{"compound": "Ge-Si bond oxidation by H₂O₂ + HCl in water (SiGe, cluster model GeH(OH)₂-SiH₃)", "system": "3 further explicit waters, etchant at 1 mol/L, its parts already together, multistep oxidation", "method": "ωB97M-V/SMD//B3LYP-D4", "remark": "this method missed its lab check", "electronic energy of the reactant complex relative to the isolated reactants [kJ/mol]": -51.6, "relative electronic energy of TS1 (Si–O formation and 2 H transfers, separated reactants taken as zero) [kJ/mol]": -2.6, "electronic energy of the first intermediate relative to the separated reactants (with the bond whole) [kJ/mol]": -9.5, "electronic energy of the second intermediate relative to the separated reactants (with the bond broken and nothing in its place) [kJ/mol]": -30.4, "electronic energy of TS3 (3 H transfers) relative to the separated reactants [kJ/mol]": -3.0, "electronic energy of the third intermediate relative to the separated reactants (with the bond broken and nothing in its place) [kJ/mol]": -66.7}
{"compound": "breaking of the Si-O bond of Si(NH₂)₂(OH)-OSiH₃ by HF together with H₃PO₄ in water (silicon oxynitride cluster model)", "system": "3 further explicit waters, etchant at 1 mol/L, its parts already together, associative path", "method": "ωB97M-V/SMD//B3LYP-D4", "remark": "this method missed its lab check", "electronic energy of the reactant complex relative to the isolated reactants [kJ/mol]": -69.4, "E_el(INT1, adduct) − E_el(separated reactants) [kJ/mol]": -129.0, "electronic energy of the second saddle point (H transfer) relative to the separated-reactant asymptote [kJ/mol]": -123.5, "electronic energy of the second intermediate (adduct) relative to the isolated reactants [kJ/mol]": -163.8, "ΔE‡_elec (separated reactants → TS3, Si–O bond formation) [kJ/mol]": -132.6, "electronic energy of the adduct (third intermediate) referenced to the infinitely separated reactants [kJ/mol]": -170.8}
{"compound": "the aqueous cleavage of the Ge-Ge bond of Ge(GeH3)3-GeH3 (a cluster model of germanium) by F⁻ with NH4⁺", "system": "3 further explicit waters, etchant at 1 mol/L, its parts already together, direct path with no adduct", "method": "ωB97M-V/SMD//B3LYP-D4", "remark": "this method missed its lab check", "electronic energy of the reactant complex relative to the isolated reactants [kJ/mol]": -34.0, "electronic energy of intermediate IM (target bond cleaved, entering group bonded to the central atom) measured from the separated-reactant limit [kJ/mol]": 90.6, "electronic energy of the second saddle point (H transfer) relative to the separated-reactant asymptote [kJ/mol]": 131.4, "E_el(product complex) − E_el(separated reactants) [kJ/mol]": 29.4}
{"compound": "the aqueous cleavage of the Si-N bond of Si(NHSiH3)(OH)2-NHSiH3 (a cluster model of silicon nitride) by water (helped by NH3)", "system": "3 further explicit waters, etchant at 1 mol/L, associative path", "method": "ωB97M-V/SMD//B3LYP-D4", "remark": "this method missed its lab check", "electronic energy of the reactant complex relative to the isolated reactants [kJ/mol]": -47.8, "electronic energy of the first saddle point (Si–O bond making with H transfer) relative to the separated-reactant asymptote [kJ/mol]": -10.6, "E_el(INT1, adduct) − E_el(separated reactants) [kJ/mol]": -33.2, "electronic energy of the second saddle point (H transfer) relative to the separated-reactant asymptote [kJ/mol]": -13.0, "electronic energy of the second intermediate (adduct) relative to the isolated reactants [kJ/mol]": -47.5, "electronic energy of the third transition state (Si–N bond breaking) with respect to the separated reactants [kJ/mol]": -45.3}
{"compound": "OH⁻-mediated Si–O bond scission in aqueous SiF₃-OHf(OH)₃ (a molecular model of hafnium silicate)", "system": "3 further explicit waters, etchant at 1 mol/L, associative path", "method": "ωB97M-V/SMD//B3LYP-D4", "remark": "this method missed its lab check; includes the metal's uptake of water; the metal may hold too few waters; forms with a further bridge, which can be much lower, were left out", "electronic energy of the reactant complex relative to the isolated reactants [kJ/mol]": -175.4, "electronic energy of the first saddle point (Si–O bond making with H transfer) relative to the separated-reactant asymptote [kJ/mol]": -160.3, "E_el(INT1, adduct) − E_el(separated reactants) [kJ/mol]": -198.7, "electronic energy of the second saddle point (2 H transferred) relative to the separated-reactant asymptote [kJ/mol]": -147.0, "electronic energy of the second intermediate (adduct) relative to the isolated reactants [kJ/mol]": -182.9, "electronic energy of transition state 3, in which Si-O forms and one H is transferred, measured from the separated reactants [kJ/mol]": -156.0}
{"compound": "the aqueous cleavage of the Al-O bond of AlF2(H2O)-OAl(OH)2(H2O) (a cluster model of Al2O3) by HF with H3O⁺", "system": "3 further explicit waters, etchant at 1 mol/L, its parts already together, a path on which the metal first binds the new group", "method": "ωB97M-V/SMD//B3LYP-D4", "remark": "this method missed its lab check; includes the metal's uptake of water; the metal may hold too few waters; forms with a further bridge, which can be much lower, were left out", "electronic energy of the reactant complex relative to the isolated reactants [kJ/mol]": -172.2, "relative electronic energy of TS1 (Al–F bond forming, separated reactants = 0) [kJ/mol]": -148.8, "ΔE_el of the intermediate vs. separated reactants (scissile bond intact, new non-aqua ligand on the metal) [kJ/mol]": -201.9, "relative electronic energy of TS2 (Al-O scission, separated reactants as zero) [kJ/mol]": -154.3, "E_el(product complex) − E_el(separated reactants) [kJ/mol]": -172.2}
{"compound": "wet-etch scission of the Si-Si bond of the phosphorus-doped silicon model cluster Si(OH)₃-SiH₂PH₂ by HF₂⁻", "system": "3 further explicit waters, etchant at 1 mol/L, associative path", "method": "ωB97M-V/SMD//B3LYP-D4", "remark": "this method missed its lab check", "electronic energy of the reactant complex relative to the isolated reactants [kJ/mol]": -55.9, "electronic energy of the first saddle point (Si–F bond making with H transfer) relative to the separated-reactant asymptote [kJ/mol]": -20.9, "E_el(INT1, adduct) − E_el(separated reactants) [kJ/mol]": -42.9, "E_el(TS2, Si–Si breaking) − E_el(separated reactants) [kJ/mol]": -17.0, "E_el(INT2, bond cleaved, new group on the center) − E_el(separated reactants) [kJ/mol]": -33.5, "third-step (H transfer) transition-state electronic energy relative to the reactants at infinite separation [kJ/mol]": -22.4}
{"compound": "reaction SiF₃-OZr(OH)₃ + H₃PO₄ (aqueous Si–O cleavage, Zr silicate cluster model)", "system": "3 further explicit waters, etchant at 1 mol/L, associative path", "method": "ωB97M-V/SMD//B3LYP-D4", "remark": "this method missed its lab check; includes the metal's uptake of water; the metal may hold too few waters; forms with a further bridge, which can be much lower, were left out", "electronic energy of the reactant complex relative to the isolated reactants [kJ/mol]": -131.7, "relative electronic energy of TS1 (Si–O bond forming, separated reactants = 0) [kJ/mol]": -99.9, "E_el(INT1, adduct) − E_el(separated reactants) [kJ/mol]": -136.7, "electronic energy of the second saddle point (2 H transferred) relative to the separated-reactant asymptote [kJ/mol]": -101.2, "electronic energy of the second intermediate (adduct) relative to the isolated reactants [kJ/mol]": -120.4, "E_el(product complex) − E_el(separated reactants) [kJ/mol]": -80.0}
{"compound": "silicon–hydrogen bond scission in SiH(OH)₂-H on reaction with OH⁻ under aqueous conditions", "system": "3 further explicit waters, etchant at 1 mol/L, associative path", "method": "ωB97M-V/SMD//B3LYP-D4", "remark": "this method missed its lab check", "electronic energy of the reactant complex relative to the isolated reactants [kJ/mol]": -78.9, "relative electronic energy of TS1 (Si–O bond forming, separated reactants = 0) [kJ/mol]": -33.1, "E_el(INT1, adduct) − E_el(separated reactants) [kJ/mol]": -69.5, "relative electronic energy of TS2 (Si-H scission, separated reactants as zero) [kJ/mol]": -25.4, "E_el(INT2, bond cleaved, new group on the center) − E_el(separated reactants) [kJ/mol]": -59.9, "third-step (H transfer) transition-state electronic energy relative to the reactants at infinite separation [kJ/mol]": -50.1}
{"compound": "the aqueous cleavage of the Ge-O bond of Ge(OH)3-OH by OH⁻", "system": "3 further explicit waters, etchant at 1 mol/L, associative path", "method": "ωB97M-V/SMD//B3LYP-D4", "remark": "this method missed its lab check", "electronic energy of the reactant complex relative to the isolated reactants [kJ/mol]": -84.4, "electronic energy of the first saddle point (Ge–O bond making with H transfer) relative to the separated-reactant asymptote [kJ/mol]": -51.2, "electronic energy change on forming the intermediate adduct from the isolated reactants [kJ/mol]": -98.7, "electronic energy of the second transition state (Ge–O bond breaking with 2 hydrogen transfers) with respect to the isolated reactants [kJ/mol]": -45.9, "E_el(product complex) − E_el(separated reactants) [kJ/mol]": -84.0}
{"compound": "the aqueous cleavage of the Si-C bond of Si(OSiH3)(OH)2-CH3 (a cluster model of a low-k organosilicate) by F⁻ with NH4⁺", "system": "3 further explicit waters, etchant at 1 mol/L, its parts already together, associative path", "method": "ωB97M-V/SMD//B3LYP-D4", "remark": "this method missed its lab check", "electronic energy of the reactant complex relative to the isolated reactants [kJ/mol]": -53.4, "relative electronic energy of TS1 (Si–F bond forming, separated reactants = 0) [kJ/mol]": -16.3, "electronic energy change on forming the intermediate adduct from the isolated reactants [kJ/mol]": -35.9, "electronic energy of the second transition state (Si–C bond breaking with hydrogen transfer) with respect to the isolated reactants [kJ/mol]": 105.7, "E_el(product complex) − E_el(separated reactants) [kJ/mol]": -125.1}
{"compound": "aqueous-phase hydrolysis of the Si-C linkage by H₃O⁺ in the Si(OH)₃-CH₃ cluster representing a low-κ organosilicate dielectric", "system": "6 further explicit waters, etchant at 1 mol/L, dissociative path", "method": "ωB97M-V/SMD//B3LYP-D4", "remark": "this method missed its lab check; probably too high, as the hydronium must stay beside the bond", "electronic energy of the reactant complex relative to the isolated reactants [kJ/mol]": -48.8, "electronic energy of the first transition state relative to the separated reactants (Si-C breaks and H transfer) [kJ/mol]": 116.8, "electronic energy of the first intermediate relative to the separated reactants (with the bond broken and nothing in its place) [kJ/mol]": 93.9, "electronic energy of the second saddle point (H transfer) relative to the separated-reactant asymptote [kJ/mol]": 98.1, "electronic energy of the second intermediate relative to the separated reactants (with the bond broken and nothing in its place) [kJ/mol]": 83.2, "E_el(product complex) − E_el(separated reactants) [kJ/mol]": -122.1}
{"compound": "Si-Ge bond breaking by HF(aq) plus H₃O⁺(aq) in SiGe modeled as a SiH₃-GeH₃ cluster", "system": "3 further explicit waters, etchant at 1 mol/L, its parts already together, direct path with no adduct", "method": "ωB97M-V/SMD//B3LYP-D4", "remark": "this method missed its lab check", "electronic energy of the reactant complex relative to the isolated reactants [kJ/mol]": -18.7, "ΔE_elec of the TS relative to the reactant asymptote, Si-F forms, Si-Ge breaks, 3 H transfers [kJ/mol]": 63.5, "E_el(product complex) − E_el(separated reactants) [kJ/mol]": -98.7}
{"compound": "the aqueous cleavage of the Si-Si bond of SiH2(OH)-SiH3 (a cluster model of silicon) by HF with H3O⁺", "system": "3 further explicit waters, etchant at 1 mol/L, its parts already together, associative path", "method": "ωB97M-V/SMD//B3LYP-D4", "remark": "this method missed its lab check", "electronic energy of the reactant complex relative to the isolated reactants [kJ/mol]": -38.1, "relative electronic energy of TS1 (Si–F formation and 3 H transfers, separated reactants taken as zero) [kJ/mol]": -10.3, "electronic energy change on forming the intermediate adduct from the isolated reactants [kJ/mol]": -54.4, "TS2 electronic energy relative to separated reactants (Si-Si bond breaking, 3 H transfers) [kJ/mol]": 47.2, "E_el(product complex) − E_el(separated reactants) [kJ/mol]": -157.6}
{"compound": "oxidation of the Si-Si bond in the silicon cluster model SiF₃-SiH₃ by aqueous H₂O₂/HCl", "system": "3 further explicit waters, etchant at 1 mol/L, its parts already together, multistep oxidation", "method": "ωB97M-V/SMD//B3LYP-D4", "remark": "this method missed its lab check", "electronic energy of the reactant complex relative to the isolated reactants [kJ/mol]": -27.5, "electronic energy of the first saddle point (Si–O bond making with H transfer) relative to the separated-reactant asymptote [kJ/mol]": -5.1, "electronic energy change on forming the intermediate adduct from the isolated reactants [kJ/mol]": -6.4, "electronic energy of the second transition state relative to the separated reactants (2 Si-O bonds form, Si-Si breaks and O-O breaks) [kJ/mol]": 17.1, "E_el(product complex) − E_el(separated reactants) [kJ/mol]": -581.2}
{"compound": "cleavage of the Si–N bond in the cluster model Si(OSiH₃)₃–NHSiH₃ of silicon oxynitride by two HF in water", "system": "3 further explicit waters, etchant at 1 mol/L, its parts already together, associative path", "method": "ωB97M-V/SMD//B3LYP-D4", "remark": "this method missed its lab check", "electronic energy of the reactant complex relative to the isolated reactants [kJ/mol]": -29.4, "relative electronic energy of TS1 (Si–F bond forming, separated reactants = 0) [kJ/mol]": -26.3, "electronic energy change on forming the intermediate adduct from the isolated reactants [kJ/mol]": -79.2, "relative electronic energy of TS2 (Si-N scission, separated reactants as zero) [kJ/mol]": -57.7, "E_el(product complex) − E_el(separated reactants) [kJ/mol]": -131.5}